Computed values

* In4GaP2As3 (Cm), point defect V(In)[0] (site 4 of 4), 30-site supercell: DFT-PBEsol (remark: doubtful: the moment doesn't fit the electron count, so bands are partly filled on this k-mesh) calculated HOMO-LUMO gap 0.000 eV
* Cu2ZnSnS4 (I-4), neutral H interstitial, 32-atom cell: DFT-PBE calculated HOMO-LUMO gap 0.000 eV
* HfZrS4 (hafnium zirconium sulfide) (P-3m1), point defect Sb(S) (next to 3 Hf), 1 out of 16: AM05 (remark: doubtful: the moment doesn't fit the electron count, so bands are partly filled on this k-mesh) calculated HOMO-LUMO gap 0.000 eV
* Hf2TiS3Se3 (P3m1): DFT-r2SCAN calculated HOMO-LUMO gap 0.025 eV
* BaAuAs (P63/mmc), Y substituting for Ba, 1 in 8: DFT-PBEsol calculated HOMO-LUMO gap 0.000 eV
* ZrSn2S6 (zirconium tin sulfide), point defect P(S) (next to 1 Sn and 2 Zr) in a sheet, x_P = 16.7%: DFT (LDA) calculated HOMO-LUMO gap 0.000 eV
* wurtzite gallium antimonide: DFT (LDA) calculated HOMO-LUMO gap 0.081 eV
* Sn6GeSi5 (P1), point defect V(Si)[0] (site 1 of 5), 24-site supercell: DFT-PBEsol calculated HOMO-LUMO gap 0.000 eV
* Au2P3 (gold phosphide) (C2/m), point defect As(P) (3-fold site), x_As = 16.7%: DFT-PBEsol calculated HOMO-LUMO gap 0.000 eV
* GeTi2VO8 (Cmm2), point defect Ge(Ti)[0] (site 1 of 2), 24-site supercell: HSE03 calculated HOMO-LUMO gap 2.529 eV, total magnetic moment per cell 2 Bohr magnetons, largest single-site spin moment (m_max) 0.986 Bohr magnetons
* cubic scandium nitride, point defect Ti(Sc), x_Ti = 3.7%: revPBE calculated HOMO-LUMO gap 0.000 eV
* In2SbAs (P-4m2), point defect Ge(As), +2% equibiaxial strain parallel to (001), Ge doping level 25%: DFT (LDA) calculated HOMO-LUMO gap 0.000 eV